* Sr3V1.75Ti0.25O7 [No. 139], random solid solution: r²SCAN+U E_mix -8.7 meV atom⁻¹, mixing enthalpy interaction parameter -0.477 eV per shared site, net spin magnetization 0.00 μ_B/atom, density 5.22 g/cm³, excess volume over the linear Vegard interpolation between end members -0.2 %